DFT results

## In5Pb2Te2 (P4/nmm), compare: mixture
LDA against the same mixture relaxed again results
LDA energy relative to the mixture of competing phases: 33 meV per atom

## orthorhombic Sr2LaSi5 (Cmcm)
r2SCAN+rVV10 results
calculated density: 4.06 g/cc
energy relative to the most stable decomposition products: 75 meV per atom
atomisation energy per atom: 4.54 eV atom⁻¹
density of states at the Fermi level: 0.54 per eV per atom

## Nb4CoNi (P4/mcc)
r²SCAN results
calculated density: 8.73 g/cc
energy relative to the most stable decomposition products: -1 meV per atom
atomisation energy per atom: 5.98 eV atom⁻¹
density of states at the Fermi level: 1.03 per eV per atom

## monoclinic Bi4MgO9 (P2/c)
HSE results
formation energy from the elements: -1.11 eV atom⁻¹

## chalcopyrite LiGaTe2
r2SCAN+rVV10 results
magnetic moment per atom: 0.00 Bohr magnetons per atom

## tetragonal Ti5MoGa2H2 (P4/mmm), (301) surface plane
r²SCAN results
surface formation energy: 2.01 J m-2

## K3HTe (Pm-3m)
r²SCAN results
calculated band gap Eg: 3.50 eV

## tetragonal YNiBi (P42/mmc)
r²SCAN results
magnetic moment per atom: 0.00 Bohr magnetons per atom

## orthorhombic Pt5Zn4Ga (Cmmm)
optB86b-vdW results
cell volume per atom: 14.4 Å³ per atom

## rhombohedral PoCO3 (R3m)
HSE results
calculated band gap Eg: 1.37 eV

## rhombohedral TmCuO2 (R-3m)
r²SCAN results
formation energy from the elements: -2.67 eV atom⁻¹

## monoclinic TlSbSe2 (P21/c), temperature: 300
r2SCAN+rVV10 results
largest eigenvalue of κ_lat (r2SCAN, phonon BTE, T = 300 K): 0.59 W/(m·K)
directionally averaged lattice thermal conductivity κl at 300 K for a monoisotopic composition (Peierls–Boltzmann equation, r2SCAN): 0.44 W/(m·K)
four-phonon scattering fraction for heat-carrying modes at 300 K from the Boltzmann transport equation with r2SCAN: 12.5 %
phonon mean free path at which the normalized cumulative κL reaches 0.5 (BTE with r2SCAN, T = 300 K): 10.7 nm
κL along a at 300 K (BTE, r2SCAN): 0.32 W/(m·K)
κ_lat,b (300 K, BTE, r2SCAN): 0.59 W/(m·K)

## monoclinic Fe2Pt2O7 (C2/c)
r2SCAN+U results
largest local moment: 3.83 μ_B
saturation magnetization: 0.00 T
lowest energy among non-FM spin configurations, referenced to FM: -56 meV per magnetic atom

## Na2SnGeBr6 (R3)
r2SCAN, of the electrons alone, at long wavelengths results
linear birefringence: 0.004
index of refraction (n): 1.980

## tetragonal BePd2S3 (P-4m2)
r²SCAN results
formation energy from the elements: -0.71 eV atom⁻¹

## cubic Tm4PtAl (F-43m)
r²SCAN results
cell volume per atom: 24.6 Å³ per atom

## orthorhombic CsRbSnBrCl5 (Imm2)
r²SCAN results
magnetic moment per atom: 0.00 Bohr magnetons per atom

## trigonal Zr4CN3 (P3m1)
r²SCAN results
G: 168 GPa
modulus of elasticity in tension: 411 GPa

## rhombohedral Ba4O3 (R-3m)
rev-vdW-DF2 results
calculated density: 5.51 g/cc
energy relative to the most stable decomposition products: 46 meV per atom
density of states at the Fermi level: 0.43 per eV per atom

## rhombohedral Al2B3 (R-3m)
r²SCAN results
formation energy from the elements: -0.03 eV atom⁻¹

## cubic BaTiO3 (Pm-3m), (211) surface, another cut
r²SCAN results
remark: may be polar
surface formation energy: 2.18 J m-2

## tetragonal LiCa2SbO (P4/mmm)
DD-r2SCANH with spin-orbit coupling results
offset of the lowest direct gap above the band gap computed with DD-r²SCANH: 0.00 eV

## tetragonal MgHg2Cd2Se5 (I-4m2)
r²SCAN results
e-ph coupling parameter for 0.1 doped holes per atom using the r²SCAN functional: 0.23
r2SCAN ωln for hole doping of 0.1 per atom: 5.3 meV
anisotropic Tc at a doping of 0.1 holes per atom (r2SCAN): 0.0 K
r2SCAN superconducting transition temperature at a doping of 0.1 holes per atom: 0.0 K

## tetragonal Ag2ZnTiTe4 (I-42m), temperature: 600, bands: hse06, carriers: holes, doping: 19
r2SCAN's bands fitted to HSE06's (with spin-orbit coupling) results
HSE06+SOC band gap of the bands used: 0.90 eV